Calculations on ZnAl2GeN4 (I-42m) with DFT-r2SCAN yield a r2SCAN electronic dielectric constant of 4.87.